DFT results

We ran r2SCAN+rVV10 on an atomically thin sheet of 1T-tin disulfide (2 layers) and found that its electron affinity (EA) is 5.21 eV. Experimentally, SnS2 (P-3m1) has an electron affinity of 4.16 eV (single crystal, 300 K, slight surface contamination, possible band bending, XPS and IPES).

We ran DFT (PBEsol) on a (110) slab of zinc blende boron phosphide (11.2 Å film) and found that its electron affinity (EA) is 5.42 eV.

We ran DFT-LDA on neutral H_i in B1 lead selenide (32-atom cell, Se-rich) (remark: doubtful: it includes the strain energy of another functional's geometry) and found that its defect formation energy is 0.95 eV.

When Sb_Sn in a sheet of ZrSn2S6 (1 in 6) is calculated with revPBE (remark: doubtful), the net magnetic moment of the simulation cell (spin only) is 0.490 μB and the largest local spin magnetic moment μ_spin is 0.040 μB.

We ran DFT (r2SCAN) on a (110) slab of tetragonal silicon disulfide [I-42d] (13.6 Å film) and found that its ionisation energy is 7.03 eV.

When TiMoS4 [Cm] is calculated with PBE+D3(BJ), the E_f is -1.07 eV/atom.

When Ge_In in a sheet of InGa3Se4 (1 in 4) is calculated with DFT (r2SCAN), the lattice parameter a is 3.828 Å, the unit-cell parameter b is 6.668 Å, the thickness t measured between outermost atomic centres is 5.061 Å, the average distance from the impurity site to the 4 nearest atoms is 2.519 Å and the relative change in area per atom is 0.219 %.

We ran DFT (PBEsol) on the (010) surface of BaSnO2 [P21/c] (16.4 Å film) and found that its ionisation energy is 3.46 eV.